Computed values

formula & symmetry & system & functional & remark & result \\
\hline
Cs$_2$HfBr$_5$I & #107 & +1% uniaxial strain along [110] & PET-OMat-S (machine-learned potential) & - & total energy per atom referenced to zero strain 0.105 meV atom⁻¹; applied uniaxial stress (σ > 0 for tension) 0.080 GPa \\
HfO$_2$ & #137 & +1.5% uniaxial strain along [001] & DFT-LDA & - & total energy per atom referenced to zero strain 2.493 meV atom⁻¹; applied uniaxial stress (σ > 0 for tension) 4.794 GPa \\
cubic CsK$_2$Sb & - & -1% biaxial strain in the (001) plane & PET-OMat-S+D3(BJ) (machine-learned potential) & - & total energy per atom referenced to zero strain 0.625 meV atom⁻¹; ⟨σ$_∥$⟩ (tension positive) -0.254 GPa \\
Cu$_2$SnSiO$_6$ & #25 & +1.5% shear strain between [100] and [010] & PET-OMat-S (machine-learned potential) & not the ground state & total energy per atom referenced to zero strain 0.209 meV atom⁻¹; shear stress 0.316 GPa \\
rhombohedral Sb$_2$Te$_3$ & #166 & +0.8% uniaxial strain along [1-100] & optB88-vdW & - & total energy per atom referenced to zero strain 0.311 meV atom⁻¹; applied uniaxial stress (σ > 0 for tension) 0.378 GPa \\
NbPt$_2$ & #71 & -1.6% biaxial strain in the (001) plane & PET-MAD-S 1.6 (machine-learned potential) & - & total energy per atom referenced to zero strain 9.466 meV atom⁻¹; ⟨σ$_∥$⟩ (tension positive) -6.141 GPa \\
ordered Mg$_{0.75}$Zn$_{0.25}$O & #65 & +1.2% biaxial strain in the (001) plane & rigid-ion Morse (force field) & - & total energy per atom referenced to zero strain 2.887 meV atom⁻¹; ⟨σ$_∥$⟩ (tension positive) 4.030 GPa \\
ordered Cd$_{0.5}$Mg$_{0.5}$S & #31 & +2.4% uniaxial strain along [001], other dimensions held & optB88-vdW & - & total energy per atom referenced to zero strain 2.587 meV atom⁻¹; applied uniaxial stress (σ > 0 for tension) 1.636 GPa \\
K2InBiCl6 & R3 & +3.38% shear strain between [11-20] and [0001] & PET-MAD-S 1.6 (machine-learned potential) & - & total energy per atom referenced to zero strain 1.019 meV atom⁻¹; shear stress 0.270 GPa \\
3R-WS$_2$ & - & +2.4% uniaxial strain along [1-100], other dimensions held & DFT-LDA & - & total energy per atom referenced to zero strain 7.699 meV atom⁻¹; applied uniaxial stress (σ > 0 for tension) 5.916 GPa \\
Cd3Hg2S4Te & Imm2 & -1.5% biaxial strain in the (100) plane & Stillinger-Weber (force field) & - & total energy per atom referenced to zero strain 4.100 meV atom⁻¹; ⟨σ$_∥$⟩ (tension positive) -1.677 GPa \\
CuAgB$_2$S$_4$ & #82 & +2.4% biaxial strain in the (100) plane & DFT-LDA & - & total energy per atom referenced to zero strain 7.833 meV atom⁻¹; ⟨σ$_∥$⟩ (tension positive) 3.584 GPa \\
wurtz-stannite MgCu$_2$SiS$_4$ & - & -2.4% biaxial strain in the (010) plane & DFT (PBEsol) & - & total energy per atom referenced to zero strain 8.606 meV atom⁻¹; ⟨σ$_∥$⟩ (tension positive) -3.091 GPa \\
In2Si2O7 & C2/m & -2% uniaxial strain along [001] & r2SCAN meta-GGA & - & total energy per atom referenced to zero strain 2.291 meV atom⁻¹; applied uniaxial stress (σ > 0 for tension) -3.010 GPa \\
Rb2Li2ThO4 & C2/m & +1.5% biaxial strain in the (010) plane & DFT (PBEsol) & - & total energy per atom referenced to zero strain 2.673 meV atom⁻¹; ⟨σ$_∥$⟩ (tension positive) 1.743 GPa \\
SbSO & #139 & +2% uniaxial strain along [110], other dimensions held & PET-MAD-S 1.6 (machine-learned potential) & - & total energy per atom referenced to zero strain 3.889 meV atom⁻¹; applied uniaxial stress (σ > 0 for tension) 3.572 GPa \\
wurtzite ZnTe & #186 & +3.38% shear strain between [1-100] and [11-20] & PET-OMat-S (machine-learned potential) & - & total energy per atom referenced to zero strain 2.020 meV atom⁻¹; shear stress 0.672 GPa \\
zinc blende AlAs & - & +1% biaxial strain in the (111) plane & GFN1-xTB (tight binding) & - & total energy per atom referenced to zero strain 1.684 meV atom⁻¹; ⟨σ$_∥$⟩ (tension positive) 1.237 GPa \\
SnTiO$_3$ & #11 & +2.4% biaxial strain in the (010) plane & rVV10 & - & total energy per atom referenced to zero strain 3.853 meV atom⁻¹; ⟨σ$_∥$⟩ (tension positive) 1.610 GPa \\
WSe$_3$ & #221 & +1.6% biaxial strain in the (001) plane & SOGGA11 & doubtful & total energy per atom referenced to zero strain 7.640 meV atom⁻¹ \\
SrLa2SnO6 & R-3 & -4.5% uniaxial strain along [11-20], other dimensions held & r2SCAN+SOC & - & total energy per atom referenced to zero strain 21.59 meV atom⁻¹; applied uniaxial stress (σ > 0 for tension) -10.04 GPa \\
infinite-layer CaCuO$_2$ & - & +2% uniaxial strain along [100] & SevenNet-0 (machine-learned potential) & - & total energy per atom referenced to zero strain 2.645 meV atom⁻¹; applied uniaxial stress (σ > 0 for tension) 3.472 GPa \\
MgCdO2 & R-3m & +2.4% biaxial strain in the (0001) plane & PBEsol+D3(BJ) & - & total energy per atom referenced to zero strain 10.12 meV atom⁻¹; ⟨σ$_∥$⟩ (tension positive) 6.225 GPa \\
MgTe & #216 & +2.4% biaxial strain in the (001) plane, other dimensions held & MACE-MPA-0+D3(BJ) (machine-learned potential) & - & total energy per atom referenced to zero strain 10.08 meV atom⁻¹; ⟨σ$_∥$⟩ (tension positive) 1.898 GPa \\
BN & #42 & -1% biaxial strain in the (010) plane & r2SCAN+rVV10 & - & total energy per atom referenced to zero strain 6.641 meV atom⁻¹; ⟨σ$_∥$⟩ (tension positive) -11.86 GPa \\
GaAlB$_2$N$_4$ & #6 & -1.5% biaxial strain in the (010) plane & r2SCAN-L & - & total energy per atom referenced to zero strain 8.225 meV atom⁻¹; ⟨σ$_∥$⟩ (tension positive) -10.34 GPa \\
Ba$_2$BeN$_2$ & #139 & +0.75% uniaxial strain along [100] & MACE-MPA-0 (machine-learned potential) & - & total energy per atom referenced to zero strain 0.227 meV atom⁻¹; applied uniaxial stress (σ > 0 for tension) 0.473 GPa \\
RaSr2Se3 & P-3m1 & +2% biaxial strain in the (11-20) plane & r2SCAN+D3(BJ)-ATM & - & total energy per atom referenced to zero strain 6.734 meV atom⁻¹; ⟨σ$_∥$⟩ (tension positive) 1.577 GPa \\
ordered Ga$_{0.2}$Al$_{0.8}$N & #71 & +3% uniaxial strain along [010] & r2SCAN meta-GGA & - & total energy per atom referenced to zero strain 7.054 meV atom⁻¹; applied uniaxial stress (σ > 0 for tension) 8.662 GPa \\
rock salt CaO & - & +2% biaxial strain in the (110) plane & r2SCAN meta-GGA & - & total energy per atom referenced to zero strain 7.987 meV atom⁻¹; ⟨σ$_∥$⟩ (tension positive) 4.748 GPa \\
Na$_2$MgZrSe$_4$ & #10 & +1% biaxial strain in the (010) plane & DFT (PBEsol) & - & total energy per atom referenced to zero strain 1.221 meV atom⁻¹; ⟨σ$_∥$⟩ (tension positive) 0.849 GPa \\
BaSrMgB$_2$S$_6$ & #8 & +2% biaxial strain in the (100) plane, other dimensions held & r2SCAN meta-GGA & - & total energy per atom referenced to zero strain 6.569 meV atom⁻¹; ⟨σ$_∥$⟩ (tension positive) 2.274 GPa \\